compound	symmetry	system	functional	remark	energy per atom referenced to the Fmmm structure [meV/atom]
tetragonal triuranium silicide	-	-	PBEsol+SOC	doubtful: it includes the strain energy of another functional's geometry	0.820
CaIr2In2	I4/mmm	started as I4/mmm	MACE-MPA-0 (machine-learned potential)	-	0.000